In3Na3Se4S2 (C2/m) by SOGGA11 -> E_mix (ref. NaInSe2 and NaInS2, both P-3m1) 4.882 meV per atom
In3Na3Se2S4 (C2/m) by SOGGA11 -> E_mix (ref. NaInSe2 and NaInS2, both P-3m1) 4.857 meV per atom